Simulation summary

* orthorhombic titanium monosilicide (210)/cubic hafnium carbide (100) interface: r2SCAN+rVV10 work of interfacial separation 1.95 J/m^2, minimum atom–atom distance between film and substrate 1.92 angstrom, contact potential difference Φ(TiSi) − Φ(HfC) 0.281 eV
* orthorhombic Ru4Si3 (001)/hexagonal tungsten carbide (10-11) interface: r2SCAN+rVV10 work of interfacial separation 4.92 J/m^2, minimum atom–atom distance between film and substrate 1.99 angstrom, contact potential difference Φ(Ru4Si3) − Φ(WC) 0.344 eV
* 3C-Ag (111)/orthorhombic Nb5B6 (010) interface, lattice match 2: r2SCAN+rVV10 work of interfacial separation 2.84 J/m^2, minimum atom–atom distance between film and substrate 2.76 angstrom, contact potential difference Φ(Ag) − Φ(Nb5B6) 0.568 eV
* P63/mmc C(0001) on R-3m RbLaS2(10-14), fit 2: r2SCAN+rVV10 (remark: this method failed a lab check: work of separation) work of interfacial separation 0.305 J/m^2
* cubic strontium oxide (100)/hexagonal gallium(II) sulfide (0001) interface: r2SCAN+rVV10 work of interfacial separation 0.315 J/m^2, minimum atom–atom distance between film and substrate 3.30 angstrom, interfacial dipole energy -0.359 eV
* cubic MgRh2O4 (110)/cubic indium phosphide (110) interface: r2SCAN+rVV10 work of interfacial separation 2.55 J/m^2, minimum atom–atom distance between film and substrate 1.63 angstrom, interfacial dipole energy -0.383 eV
* hexagonal YCuO2 (11-22)/cubic cadmium sulfide (110) interface, lattice match 2: r2SCAN+rVV10 work of interfacial separation 0.934 J/m^2, minimum atom–atom distance between film and substrate 2.14 angstrom, interfacial dipole energy -0.679 eV
* vanadium nitride (110) (rock salt structure) with a bismuth (0001) overlayer: r2SCAN+rVV10 work of separation (WoS) 1.27 J/m^2, adhesion work (no more than twice the surface energy of the metal) 0.622 J/m^2, Young's contact angle 0 °, interface distance d_int 2.34 angstrom
* L12 ScRh3 (100)/NaCl-type thorium monophosphide (100) interface: r2SCAN+rVV10 work of interfacial separation 3.53 J/m^2, minimum atom–atom distance between film and substrate 2.44 angstrom, contact potential difference Φ(ScRh3) − Φ(ThP) 2.13 eV
* Fm-3m Ac(100) on Fm-3m TaN(100): r2SCAN+rVV10 work of interfacial separation 1.77 J/m^2, minimum atom–atom distance between film and substrate 2.62 angstrom, contact potential difference Φ(Ac) − Φ(TaN) -0.374 eV
* tetragonal copper dialuminide (211)/cubic erbium antimonide (100) interface: r2SCAN+rVV10 work of interfacial separation 1.32 J/m^2, minimum atom–atom distance between film and substrate 2.58 angstrom, contact potential difference Φ(CuAl2) − Φ(ErSb) 0.0822 eV
* Pm-3m ScPt3(111) on Fddd TiSi2(010): r2SCAN+rVV10 work of interfacial separation 3.93 J/m^2, minimum atom–atom distance between film and substrate 2.30 angstrom, contact potential difference Φ(ScPt3) − Φ(TiSi2) 0.591 eV